[r²SCAN] Na2MgPdH6 (P4/mmm): imaginary part of the interband dielectric function at 3 eV = 1.2, imaginary part of the interband dielectric function at 5 eV = 2.8
[r²SCAN] YScS2 (R3m): imaginary part of the interband dielectric function at 0.5 eV = 32, imaginary part of the interband dielectric function at 0.75 eV = 53, imaginary part of the interband dielectric function at 1 eV = 37, imaginary part of the interband dielectric function at 1.25 eV = 34, imaginary part of the interband dielectric function at 1.5 eV = 23, imaginary part of the interband dielectric function at 2 eV = 6.3
[r²SCAN] Ge2Sn2Sr (No. 164): imaginary part of the interband dielectric function at 3 eV = 18, imaginary part of the interband dielectric function at 5 eV = 8.0
[r²SCAN] L12 Ni3Pt: imaginary part of the interband dielectric function at 3 eV = 11, imaginary part of the interband dielectric function at 5 eV = 5.5
[r²SCAN] AuBaGeSn2 (No. 107): imaginary part of the interband dielectric function at 3 eV = 17, imaginary part of the interband dielectric function at 5 eV = 5.4
[r²SCAN] NiPt2Te4 (No. 12): imaginary part of the interband dielectric function at 0.5 eV = 116, imaginary part of the interband dielectric function at 0.75 eV = 77, imaginary part of the interband dielectric function at 1 eV = 53, imaginary part of the interband dielectric function at 1.25 eV = 33, imaginary part of the interband dielectric function at 1.5 eV = 25, imaginary part of the interband dielectric function at 2 eV = 16
[r²SCAN] Zr5Mn4Ni (P4/mmm): imaginary part of the interband dielectric function at 3 eV = 12, imaginary part of the interband dielectric function at 5 eV = 8.4
[r²SCAN] O3SrTa (No. 127): imaginary part of the interband dielectric function at 3 eV = 0.41, imaginary part of the interband dielectric function at 5 eV = 0.39
[r²SCAN] CuRu3Y4 (No. 123): imaginary part of the interband dielectric function at 0.5 eV = 82, imaginary part of the interband dielectric function at 0.75 eV = 48, imaginary part of the interband dielectric function at 1 eV = 30, imaginary part of the interband dielectric function at 1.25 eV = 22, imaginary part of the interband dielectric function at 1.5 eV = 18, imaginary part of the interband dielectric function at 2 eV = 16
[r²SCAN] Cr2Ge2Th (No. 139): imaginary part of the interband dielectric function at 0.5 eV = 11, imaginary part of the interband dielectric function at 0.75 eV = 7.0, imaginary part of the interband dielectric function at 1 eV = 16, imaginary part of the interband dielectric function at 1.25 eV = 18, imaginary part of the interband dielectric function at 1.5 eV = 16, imaginary part of the interband dielectric function at 2 eV = 23
[r²SCAN] La2MgZr (No. 123): imaginary part of the interband dielectric function at 3 eV = 10, imaginary part of the interband dielectric function at 5 eV = 4.2
[r²SCAN] CuSc2 (No. 62): imaginary part of the interband dielectric function at 3 eV = 12, imaginary part of the interband dielectric function at 5 eV = 5.8
[r²SCAN] Sc4IrGa12 (Im-3m): imaginary part of the interband dielectric function at 3 eV = 16, imaginary part of the interband dielectric function at 5 eV = 11
[r²SCAN] Cr23C6 (Fm-3m): imaginary part of the interband dielectric function at 0.5 eV = 66, imaginary part of the interband dielectric function at 0.75 eV = 55, imaginary part of the interband dielectric function at 1 eV = 45, imaginary part of the interband dielectric function at 1.25 eV = 39, imaginary part of the interband dielectric function at 1.5 eV = 34, imaginary part of the interband dielectric function at 2 eV = 30
[r²SCAN] SrMg2Ge (P4/nmm): imaginary part of the interband dielectric function at 3 eV = 10, imaginary part of the interband dielectric function at 5 eV = 4.3
[r²SCAN] Ag3MgZn (No. 15): imaginary part of the interband dielectric function at 3 eV = 7.9, imaginary part of the interband dielectric function at 5 eV = 2.9
[r²SCAN] Ba3O7Ru (No. 127): imaginary part of the interband dielectric function at 3 eV = 1.8, imaginary part of the interband dielectric function at 5 eV = 0.29
[r²SCAN] CuSiTh (No. 187): imaginary part of the interband dielectric function at 0.5 eV = 0.77, imaginary part of the interband dielectric function at 0.75 eV = 7.7, imaginary part of the interband dielectric function at 1 eV = 22, imaginary part of the interband dielectric function at 1.25 eV = 34, imaginary part of the interband dielectric function at 1.5 eV = 25, imaginary part of the interband dielectric function at 2 eV = 19
[r²SCAN] IrRh (No. 12): imaginary part of the interband dielectric function at 3 eV = 16, imaginary part of the interband dielectric function at 5 eV = 4.1
[r²SCAN] Ba3Mg2 (No. 164): imaginary part of the interband dielectric function at 3 eV = 6.8, imaginary part of the interband dielectric function at 5 eV = 1.8
[r²SCAN] CuHfIrMg (No. 216): imaginary part of the interband dielectric function at 0.5 eV = 42, imaginary part of the interband dielectric function at 0.75 eV = 42, imaginary part of the interband dielectric function at 1 eV = 37, imaginary part of the interband dielectric function at 1.25 eV = 25, imaginary part of the interband dielectric function at 1.5 eV = 12, imaginary part of the interband dielectric function at 2 eV = 9.4
[r²SCAN] CuY6Zn5 (No. 65): imaginary part of the interband dielectric function at 3 eV = 12, imaginary part of the interband dielectric function at 5 eV = 4.9
[r²SCAN] FeIn2La6 (No. 139): imaginary part of the interband dielectric function at 0.5 eV = 56, imaginary part of the interband dielectric function at 0.75 eV = 46, imaginary part of the interband dielectric function at 1 eV = 33, imaginary part of the interband dielectric function at 1.25 eV = 28, imaginary part of the interband dielectric function at 1.5 eV = 28, imaginary part of the interband dielectric function at 2 eV = 21
[r²SCAN] Cu5Rh (No. 12): imaginary part of the interband dielectric function at 0.5 eV = 66, imaginary part of the interband dielectric function at 0.75 eV = 44, imaginary part of the interband dielectric function at 1 eV = 36, imaginary part of the interband dielectric function at 1.25 eV = 39, imaginary part of the interband dielectric function at 1.5 eV = 37, imaginary part of the interband dielectric function at 2 eV = 21
[r²SCAN] CaGa3Ge (Cm): imaginary part of the interband dielectric function at 3 eV = 21, imaginary part of the interband dielectric function at 5 eV = 6.2
[r²SCAN] BaP2Pd3 (No. 12): imaginary part of the interband dielectric function at 0.5 eV = 67, imaginary part of the interband dielectric function at 0.75 eV = 43, imaginary part of the interband dielectric function at 1 eV = 30, imaginary part of the interband dielectric function at 1.25 eV = 21, imaginary part of the interband dielectric function at 1.5 eV = 15, imaginary part of the interband dielectric function at 2 eV = 9.8
[r²SCAN] S6ScY5 (No. 12): imaginary part of the interband dielectric function at 3 eV = 1.1, imaginary part of the interband dielectric function at 5 eV = 3.3
[r2SCAN+rVV10] Pt3RhSe8 (R-3m): imaginary part of the interband dielectric function at 3 eV = 14, imaginary part of the interband dielectric function at 5 eV = 4.5
[r²SCAN] Cu3LaNi2 (No. 191): imaginary part of the interband dielectric function at 0.5 eV = 102, imaginary part of the interband dielectric function at 0.75 eV = 92, imaginary part of the interband dielectric function at 1 eV = 50, imaginary part of the interband dielectric function at 1.25 eV = 35, imaginary part of the interband dielectric function at 1.5 eV = 27, imaginary part of the interband dielectric function at 2 eV = 18
[r²SCAN] RhSi3Sr2 (No. 69): imaginary part of the interband dielectric function at 0.5 eV = 46, imaginary part of the interband dielectric function at 0.75 eV = 39, imaginary part of the interband dielectric function at 1 eV = 22, imaginary part of the interband dielectric function at 1.25 eV = 13, imaginary part of the interband dielectric function at 1.5 eV = 11, imaginary part of the interband dielectric function at 2 eV = 7.4
[r²SCAN] CoGa3Mg (No. 62): imaginary part of the interband dielectric function at 0.5 eV = 80, imaginary part of the interband dielectric function at 0.75 eV = 51, imaginary part of the interband dielectric function at 1 eV = 44, imaginary part of the interband dielectric function at 1.25 eV = 38, imaginary part of the interband dielectric function at 1.5 eV = 28, imaginary part of the interband dielectric function at 2 eV = 22
[r²SCAN] Hf5N4Zr (No. 12): imaginary part of the interband dielectric function at 3 eV = 11, imaginary part of the interband dielectric function at 5 eV = 5.1